Within r²SCAN with HSE06 band edges, an Asᵢ center in ordered Hf₀.₅Zr₀.₅O₂ [No. 4] (chemically ordered alloy) (remark: a lower state may be missing; the host's gap may be too narrow) is found to have a transition level above valence band (+3/+1) of 2.94 eV, a transition level below conduction band (+3/+1) of 2.76 eV, a transition level above valence band (+1/-1) of 3.50 eV and a transition level below conduction band (+1/-1) of 2.21 eV.
A Se_C center in diamond (carbon) was studied in HSE (remark: the host's gap may be too narrow), where its transition level above valence band (+2/+1) equals 2.88 eV, its transition level below conduction band (+2/+1) equals 2.41 eV, its transition level above valence band (+1/0) equals 3.86 eV, its transition level below conduction band (+1/0) equals 1.43 eV, its transition level above valence band (0/-1) equals 5.14 eV and its transition level below conduction band (0/-1) equals 0.16 eV.
Within HSE, a V_Si center in sinoite (disilicon dinitride oxide) (μ_tot(q = 0) = 0 μB, μ_tot(q = -1) = 1 μB, q = -1 in a metastable atomic configuration) (remark: one charge is never the lowest (negative U)) is found to have a transition level above valence band (0/-1) of 3.20 eV and a transition level below conduction band (0/-1) of 3.39 eV.
Within r²SCAN, Pd on Si's site in diamond cubic Si [Fd-3m] (in its lowest form at each charge) (remark: the spin is unsure) is found to have a transition level above valence band (+1/0) of 0.21 eV, a pressure coefficient of the transition level's height above the valence band (+1/0) of -4 meV/GPa and a pressure coefficient of the transition level's depth below the conduction band (+1/0) of -13 meV/GPa. As measured, Si (Fd-3m) has a defect level above the valence band of 0.31 eV (single crystal, for Pd, donor, substitutional, DLTS).
Within r²SCAN, interstitial O in amorphous In-Ga-Zn oxide (In:Ga:Zn = 1:1:2) (at a site where it rests at charge 0 as a peroxide ion, with O bonded to Zn at 1.98 Å, In at 2.30 Å, In at 2.33 Å, and O bonded to Zn at 2.05 Å, Zn at 2.30 Å) (remark: a learned potential made the glass; not checked against measurements, and a related check on crystals missed; one site in one model) is found to have a transition level above valence band (0/-2) of 0.18 eV.
Within r²SCAN with HSE06 band edges, a Ta_La center in A-type lanthana (remark: spin-orbit coupling matters here, and is left out; less sure for a partly filled d or f shell; r2SCAN misplaces the host's 4f levels; a charge may not be stable; the host's gap may be too narrow) is found to have a transition level above valence band (+2/+1) of 4.22 eV, a transition level below conduction band (+2/+1) of 1.07 eV, a transition level above valence band (+1/0) of 4.33 eV, a transition level below conduction band (+1/0) of 0.96 eV, a transition level above valence band (-2/-3) of 4.75 eV and a transition level below conduction band (-2/-3) of 0.53 eV.
Within DD-r²SCAN, the P_Si-V_O associate in alpha-quartz silicon dioxide [No. 154] (μ_tot(q = +1) = 0 μB, μ_tot(q = 0) = 1 μB, q = 0 in a metastable atomic configuration) is found to have a transition level above valence band (+1/0) of 7.30 eV and a transition level below conduction band (+1/0) of 3.28 eV.
Within r²SCAN+rVV10 + SOC, a vacancy of Se beside a vacancy of Se in the same plane in free-standing monolayer GeSe (puckered) (remark: such values missed their lab check) is found to have a transition level above valence band (+2/+1) of -0.51 eV, a transition level below conduction band (+2/+1) of 2.08 eV, a transition level relative to the vacuum level (+2/+1) of -5.48 eV, a transition level above valence band (-1/-2) of 1.52 eV, a transition level below conduction band (-1/-2) of 0.05 eV and a transition level relative to the vacuum level (-1/-2) of -3.45 eV.